DFT results

Calculations on Ta3FeNi (space group Cmmm) (1/1 superlattice) with GGA-PBEsol yield a mean interatomic distance between iron and its 9 nearest neighbouring atoms of 2.603 Å.